First-principles data

Ga2CO (space group I-42d, tetragonal)
functional: SevenNet-0 (machine-learned potential)
atomic volume: 12.5 A^3/atom

TlRbSe (space group F-43m)
functional: rSCAN
atomic volume: 39.4 A^3/atom